| compound | system | functional | remark | result |
|---|---|---|---|---|
| bare W(110) | AlCl3 adsorbed on a full inhibitor layer of aniline (bound by aniline → C6H6N* + ½ H2; 2.7 per nm²), less one molecule per cell,, 1.48 nm² cell, gas at 10 Pa | transition-state theory on optB88-vdW//r²SCAN+rVV10 | not checked against measurements; with estimated vibrations | log₁₀ of the equilibrium fractional surface coverage of the undissociated molecule at 250 °C, reactions excluded 0.0 |
| methylated amorphous SiO2 (a model of SiOCH), with 2.8 Si-CH3 and 1.4 OH per nm², carrying the product of O-H* + Mo(cht)(CO)3 → O-Mo(CO)3(cht·H)* | reaction Mo(CO)3(cht·H)* + H2 → MoH(CO)3* + cht·H2, A = 1.45 nm², P = 10 Pa | transition-state theory on HSE06-D3(BJ)//r²SCAN+rVV10 | not checked against measurements; a higher saddle may lie on the way; one patch of a glass that a learned potential made; the precursor's own reaction is doubtful; the slab may have a lower form; with estimated vibrations | log10(net TOF / s⁻¹) at 150 °C, without competing reactions -8.9; log10(net TOF / s⁻¹) at 250 °C, without competing reactions -6.8; log10(net TOF / s⁻¹) at 350 °C, without competing reactions -5.3; log10(net TOF / s⁻¹) at 450 °C, without competing reactions -4.3 |
| bare Ru(0001) slab | reaction [C4H11O3Si]H* + HfCl4 → [C4H11O3Si]HfCl3* + HCl at a full inhibitor layer of butyltrihydroxysilane (bound by Si(nBu)(OH)3 → SiC4H11O3* + ½ H2; 5.1 per nm²), A = 1.57 nm², P = 10 Pa | transition-state theory on r²SCAN+rVV10 | not checked against measurements; with estimated vibrations | log10(net TOF / s⁻¹) at 150 °C, without competing reactions -12.0; log10(net TOF / s⁻¹) at 250 °C, without competing reactions -9.9; log10(net TOF / s⁻¹) at 350 °C, without competing reactions -8.4 |
| amorphous Si3N4 with 4.3 NH2 and 4.3 NH per 100 Å² of surface | tetrakis(dimethylamido)hafnium adsorbed on a full inhibitor layer of octylphosphonic acid (bound by OctPO3H2 + NH2* → PC8H18O3* + NH3; 4.3 per nm²), less one molecule per cell,, A = 1.16 nm², P = 10 Pa | transition-state theory on ωB97M-V//r²SCAN+rVV10 | not checked against measurements; one patch of a glass that a learned potential made; the reference layer relaxed to a lower form; the slab has a lower form; with estimated vibrations | log₁₀ of the equilibrium fractional surface coverage of the undissociated molecule at 250 °C, reactions excluded -8.8 |
| amorphous HfO2 with 6.7 OH per nm² | reaction CoCp(CO)2 → Co(CO)2* + C5H5* (CoCp(CO)2 = dicarbonyl(cyclopentadienyl)cobalt), 1.19 nm² cell | r²SCAN+rVV10 | not checked against measurements; one patch of a glass that a learned potential made | reaction energy from the separated reactants to the adsorbed products 0.53 eV |
| bare Mo(110) slab | reaction MoO2Cl2 → MoOCl2* + O* at a full inhibitor layer of CF3C2H4SH (bound by CF3C2H4SH → C3H4SF3* + ½ H2; 5.9 per nm²), less one molecule per cell,, A = 1.54 nm², P = 10 Pa | transition-state theory on r²SCAN+rVV10 | not checked against measurements; from a constrained structure, not a true saddle; the inhibitors move aside, over an unknown barrier; the reference layer relaxed to a lower form; the top may be a constrained point on the way into the layer; with estimated vibrations | log10(A / s⁻¹) for the reaction from the adsorbed state at 400 °C 12.2; log10 of the first-order rate constant for reaction of the adsorbed species, in s⁻¹, at 400 °C 5.6 |
| (0001)-oriented hexagonal La2O3 with a hydroxyl-terminated surface carrying 10.0 OH sites per nm² | reaction HfCl4 → HfCl3* + Cl* at a full inhibitor layer of butanethiol (bound by BuSH + OH* → C4H9S* + H2O; 5.8 per nm²), less one molecule per cell,, cell footprint 1.20 nm² | rev-vdW-DF2//r²SCAN+rVV10 | not checked against measurements; other bonds change too; the inhibitors move aside, over an unknown barrier; the slab has a lower form; the surface has many forms, and lower ones may exist; the top may be a constrained point on the way into the layer | E_TS relative to the separated reactants 0.16 eV; ΔE_TS, inhibited minus uninhibited surface, each at its best site 2.89 eV |
| hydroxyl-covered wurtzite ZnO(0001) (bridging OH coverage 5.6 nm⁻²) | reaction C6H6N* + H* → aniline at a full inhibitor layer of aniline (bound by aniline + OH* → C6H6N* + H2O; 4.9 per nm²), cell footprint 1.44 nm² | r²SCAN+rVV10 | the polar slab has an unscreened field | Bader charge of the reacting O atom at the transition state -1.20 e; Bader charge of the reacting H atom at the transition state 0.51 e; Bader charge of the reacting N atom at the transition state -1.21 e |
| bare Cu(111) slab | reaction Hf(NMe2)4 → Hf(NMe2)3* + NMe2* (Hf(NMe2)4 = tetrakis(dimethylamido)hafnium) at a full inhibitor layer of octylphosphonic acid (bound by OctPO3H2 → PC8H18O3* + ½ H2; 5.4 per nm²), A = 1.48 nm², P = 10 Pa | transition-state theory on r²SCAN+rVV10 | not checked against measurements; a surface atom is drawn up, over an unknown barrier; from a constrained structure, not a true saddle; its electronic state is in doubt; the inhibitors move aside, over an unknown barrier; with estimated vibrations | Arrhenius E_a of the reaction from the adsorbed state at 250 °C 4.77 eV; log10(A / s⁻¹) for the reaction from the adsorbed state at 250 °C 9.9; log10 of the first-order rate constant for reaction of the adsorbed species, in s⁻¹, at 250 °C -36.0; log10 of the reaction probability per impingement at T = 250 °C -50.9 |
| fully H-covered 4H-SiC(0001) with one adatom on each top Si site | reaction Ru(PhEt)(Et-chd) → Ru(PhEt)* + Et-chd (Ru(PhEt)(Et-chd) = (1-ethyl-1,4-cyclohexadiene)(ethylbenzene)ruthenium), A = 0.98 nm², P = 10 Pa | transition-state theory on rev-vdW-DF2//r²SCAN+rVV10 | this method missed its lab check on sticking probabilities; a lower path may exist; a structure isn't fully relaxed; crowded by its periodic images; on the hexagonally stacked one of this polytype's two terraces; the saddle may be that of another motion | Arrhenius E_a of the reaction from the adsorbed state at 250 °C 1.80 eV; log10 of the first-order rate constant for reaction of the adsorbed species, in s⁻¹, at 250 °C -3.5; log10 k_r (reverse reaction, k_r in s⁻¹) at 250 °C 4.4; log10 of the reaction probability per impingement at T = 250 °C -15.4 |
| pristine (100) surface of TiN | reaction WCl5 → WCl4* + Cl* at a full inhibitor layer of bis(dimethylamino)dimethylsilane (bound by SiMe2(NMe2)2 → SiC4H12N* + C2H6N*; 1.1 per nm²), cell footprint 1.78 nm² | optB88-vdW//r²SCAN+rVV10 | not checked against measurements; its electronic state is in doubt | reaction energy from the separated reactants to the adsorbed products -2.12 eV |
| NH2/H-terminated Si(100)-(2×1) (one of each per dimer, all NH2 on the same side of the dimer row) | reaction N-H* + Hf(MeCp)2Me(OMe) → N-Hf(MeCp)2(OMe)* + CH4 (Hf(MeCp)2Me(OMe) = methoxo(methyl)bis(methylcyclopentadienyl)hafnium), cell footprint 1.18 nm² | HSE06-D3(BJ)//r²SCAN+rVV10 | not checked against measurements | reaction energy from the separated reactants to the adsorbed products -1.77 eV; ΔE, separated reactants → separated products -1.67 eV; energy of desorption of the volatile product 0.10 eV |
| amorphous MoO3, OH coverage 4.1 nm⁻² (native MoOx model) | tetrakis(dimethylamido)hafnium adsorbed on a full inhibitor layer of bis(dimethylamino)dimethylsilane (bound by SiMe2(NMe2)2 + H* → SiC4H12N* + C2H7N; 2.0 per nm²), less one molecule per cell,, cell footprint 1.46 nm² | transition-state theory on HSE06-D3(BJ)//r²SCAN+rVV10 | not checked against measurements; its electronic state is in doubt; one patch of a glass that a learned potential made; with estimated vibrations | Arrhenius activation energy for molecular desorption (250 °C) 1.84 eV; base-10 logarithm of the rate constant for desorption of the intact molecule in s⁻¹ at 150 °C -1.5; base-10 logarithm of the rate constant for desorption of the intact molecule in s⁻¹ at 250 °C 2.7; base-10 logarithm of the rate constant for desorption of the intact molecule in s⁻¹ at 350 °C 5.5 |
| amorphous Al2O3 surface bearing 7.2 OH groups per nm² | reaction C7H5O2* + H* → PhCOOH at a full inhibitor layer of benzoic acid (bound by PhCOOH + OH* → C7H5O2* + H2O; 4.5 per nm²), cell footprint 1.11 nm² | HSE06-D3(BJ)//r²SCAN+rVV10 | r2SCAN+rVV10 missed its lab check on layers' densities and losses; one patch of a glass that a learned potential made; the saddle may be that of another motion; the slab has a lower form | activation energy 1.29 eV |
| uncovered W(110) vs. NH2/NH-terminated amorphous Si3N4 (4.3 and 4.3 per nm² respectively) | initial uptake of tris(acetylacetonato)ruthenium with no inhibitor, P_prec = 10 Pa | transition-state theory on optB88-vdW//r²SCAN+rVV10 (no better than guessing on published processes) | r2SCAN+rVV10 missed its lab check on sticking probabilities; first steps on ideal surfaces, not a film's selectivity; one patch of a glass that a learned potential made; the slab has a lower form; this approach missed its lab check on selectivity; uptake on W(110) may be too high | decadic logarithm of the uptake rate ratio r(W(110))/r(Si3N4) at 150 °C 10.5; decadic logarithm of the uptake rate ratio r(W(110))/r(Si3N4) at 250 °C 10.0; decadic logarithm of the uptake rate ratio r(W(110))/r(Si3N4) at 350 °C 9.6 |
| hydroxylated monoclinic ZrO2(-111), with 4.5 bridging OH per nm², carrying the product of Ru(acac)2(CO)2 → Ru(acac)(CO)2* + acac* | H2 adsorbed, cell footprint 1.33 nm² | r²SCAN+rVV10 | the precursor's own reaction is doubtful | d_min(H_molecule–O_surface) 2.64 Å; Q_Bader(adsorbate) 0.00 e |